Calculated properties

At the LAK on r2SCAN geometries level, the 24 In atoms in InGaZnO4 quenched into the amorphous state at 3 K ps⁻¹ (quenched, defect-free, sample ID 5) (remark: such values missed their lab check, which had only other elements; a learned potential made the glass) shows a site-averaged absolute value of C_Q for ¹¹⁵In (all In sites) of 207 MHz, an average magnitude of C_Q(¹¹⁵In) for the 14 In atoms bonded to 5 O of 220 MHz and an average magnitude of C_Q(¹¹⁵In) for the 9 In atoms bonded to 6 O of 180 MHz.